First-principles data

PBEsol run on alpha-aluminium oxide, point defect Hf_Al, q = +1 finished: on-site IFC of Hf (softest axis) = 26.5 eV/Å², intermediate principal value of the onsite force-constant tensor Φii of the hafnium atom = 34.7 eV/Å², largest eigenvalue of the on-site force-constant matrix of Hf = 34.7 eV/Å²
optB88-vdW//r2SCAN+rVV10 run on amorphous HfO2 surface bearing 6.7 OH groups per nm², reaction MoO2Cl2 → MoO2Cl* + Cl* at a full inhibitor layer of butanethiol (bound by BuSH + OH* → C4H9S* + H2O; 3.3 per nm²), less one molecule per cell,, surface cell area 1.19 nm² (remark: not checked against measurements; in the adsorbed product the ligand only bridges to the surface; one patch of a glass that a learned potential made) finished: energy of the adsorbed products relative to the separated reactants = -1.23 eV
r2SCAN + Landauer transport run on the hcp Ru(0001) / 7 atomic planes of N-terminated rock-salt TiN(111) / hcp Ru(0001) junction, listed from the bottom up, matched at 9:7:9 surface cells, strained by up to 1.6%, each crystal's close-packed rows turned from the last one's by 19° then 19° (remark: this method missed its lab check on sharp joins of pure metals; an idealized interface) finished: RA = 1.97 fΩ m², electron reflection coefficient R (mean) = 77.1 %, G/A (Landauer) = 0.3909 ×10¹⁵ S/m²
ωB97M-V//ωB97X-D3(BJ) run on metathesis reaction Zn(CH3)2 + SiH2Cl2 → Zn(CH3)Cl + SiH2ClCH3 in the gas phase finished: κ_Eckart (highest TS, 100 °C) = 1, κ_Eckart (highest TS, 200 °C) = 1, κ_Eckart (highest TS, 300 °C) = 1, κ_Eckart (highest TS, 400 °C) = 1
HSE06 on r2SCAN geometries run on bismuth-doped Si3Ge (P-4m2) containing 7.5×10²⁰ cm⁻³ of substitutional Bi_Ge (6.25% of that sublattice), non-SOC calculation, ordered alloy host at its undoped r2SCAN lattice constants, periodic neutral impurity array (remark: not checked against measurements) finished: number of free electrons donated by each dopant atom = 1, theoretical undoped host band gap = 0.908 eV
r2SCAN+rVV10 run on amorphous SiOCN with 11% H (modelled as Si40O40N18C10H14), reaction Si-C + H2 → Si-H + H-C of one molecule with one Si-C bond, at one 1.84 Å bond picked as typical, with the attacked Si bonded to 1 O, 2 N and 1 C, and the leaving C to 2 H and 2 Si at angles of 106°, 113° and 114° to the bond (remark: this method missed its lab check on reaction energies; the glass is a bond-switching model) finished: reaction Gibbs energy at 25 °C and 1 bar partial pressure of each gas = 2.27 eV, reaction Gibbs energy at 400 °C and 1 bar partial pressure of each gas = 2.78 eV, reaction Gibbs energy at 900 °C and 1 bar partial pressure of each gas = 3.49 eV
a mean-field microkinetic model on rev-vdW-DF2 (worse than guessing on published processes) run on thermal ALD of Mo on Mo(110) using Mo(CO)6 and O2, doses: 10 Pa for 2 s then 100 Pa for 10 s, with 5 s purges (remark: this model missed its lab check; the model has no sink for the precursor's carbon, so any that stays limits growth; saturation is unsure, as dense layers rebuild the surface; self-limited growth, with solid MoO2 favoured) finished: net Mo deposition per ALD cycle at 100 °C = 2.6 atoms/nm²
harmonic transition-state theory on rev-vdW-DF2 run on reaction Rh(acac)(cod)* → Rh(CH3C(O)CHC(CH2)O)(cod)* + H* on Rh(111), acac: acetylacetonate, cod: 1,5-cyclooctadiene (remark: this method missed its lab check on barriers) finished: log₁₀ of the forward rate constant kf (s⁻¹) at 200 °C = 9.5, log₁₀ of the forward rate constant kf (s⁻¹) at 300 °C = 10.1, log₁₀ of the forward rate constant kf (s⁻¹) at 400 °C = 10.5, base-10 logarithm of the per-site reverse rate constant in s⁻¹ at 300 °C and unit coverages = 6.7, log10 of the reaction probability per gas-surface collision at 300 °C = 0.0
HSE06 run on an O vacancy with added N near the interface of amorphous Al2O3 on amorphous InGaZn4O7, 0.7 Å into the amorphous Al2O3 from interface 1 (remark: one site in one model; includes a wider rearrangement of the stack; a lower structure may be missing; not checked against measurements) finished: passivation reaction energy referenced to N2 molecules, with the Fermi level at mid-gap of amorphous InGaZn4O7 (negative = exothermic) = 3.23 eV, reaction energy of passivation by NH3 with release of 3/2 H2, Fermi level at midgap of amorphous InGaZn4O7 (negative = exothermic) = 4.34 eV
PBEsol run on B substituting for Si at the Σ11 (113)[1-10] symmetric tilt grain boundary in fluorite NiSi2, one solute atom per 0.72 nm² (remark: not checked against measurements; the solute relaxes over 1 Å off that site) finished: impurity segregation energy at the most favourable site with respect to a substitutional lattice site in bulk NiSi2 (negative = exothermic) = -0.90 eV
DD-r2SCAN run on diamond cubic Si (Fd-3m), C on Si's site next to In on Si's site, in its lowest form at each charge finished: Ω_rel at q = 0 = -12.1 Å³, biaxial strain coefficient of the defect formation energy ((001) plane, tensile positive), lowest value over all orientations, charge state 0 = 63 meV/%, maximum dE_f/dε over defect orientations for biaxial tensile strain in the (001) plane, charge state 0 = 111 meV/%, strain derivative of the defect formation energy for uniaxial stress along [110] (tensile strain positive), charge state 0, minimum over defect orientations = 14 meV/%, maximum ∂E_form/∂ε over orientations, uniaxial tension along [110] with lateral relaxation, charge state 0 = 90 meV/%
LAK on r2SCAN geometries run on amorphous In-Ga oxide (In:Ga = 2:1), Ga atom (bonded to 4 O; 3.95 Å from the defect) at an O vacancy (charge 0; the missing O was bonded to 3 In and 1 Ga; nearest metals In at 1.7 Å, In at 2.0 Å, Ga at 2.2 Å, In at 2.7 Å and Ga at 3.3 Å) (remark: such values missed their lab check; a learned potential made the glass; includes a lasting rearrangement of the glass) finished: ⁷¹Ga quadrupolar coupling constant C_Q = -14.1 MHz
ωB97M-V//ωB97X-D3(BJ) run on the gas-phase dissociative electron attachment e⁻ + MgCl(SMe) → Mg(SMe)⁻ + Cl (remark: not checked against measurements) finished: thermochemical onset at 0 K = 3.41 eV
LDA run on vacancy-compensated Ca-doped Pca2₁ HfO2, Ca on 3.12% of cation sites and vacancies on 1.56% of O sites, ε_biax = -2%, (001) film, one Hf31CaO63 SQS, monodomain, axes: 1 long, 3 along P (P = 0 in fluorite) (remark: not checked against measurements) finished: piezoelectric coefficient e33 = -0.86 C/m², piezoelectric coefficient e31 = -0.51 C/m², piezoelectric coefficient e32 = -1.46 C/m², piezoelectric coefficient e15 = 0.05 C/m², piezoelectric coefficient e24 = 0.80 C/m²
B2GP-PLYP-D3(BJ)//ωB97X-D3(BJ) run on the gas-phase dissociative electron attachment e⁻ + TiClBr2 → TiClBr + Br⁻ (remark: not checked against measurements) finished: thermochemical onset at 0 K = 0.59 eV
LC-ωPBE-D3(BJ)/SMD//B3LYP-D4 run on H2SO4-mediated Ga–N bond scission in the GaN model cluster Ga(OH)2(H2O)-NHGa(OH)2(H2O) in water, extra explicit H2O: 3, etchant: 1 mol/L, preassociated, pathway: metal binds incoming ligand first (remark: this method missed its lab check; the change with temperature is unreliable; the metal has fewer neighbors than in many solids, so may react far more easily than its film; the metal may hold too few waters; ωB97M-V's barriers on metals are below measured ones; forms with a further bridge, which can be much lower, were left out) finished: log10 of the Eyring rate constant per bond (s⁻¹) at 80 °C and 1 M preassociated etchant = 2.9, log10 of the Eyring rate constant per bond (s⁻¹) at 160 °C and 1 M preassociated etchant = 4.9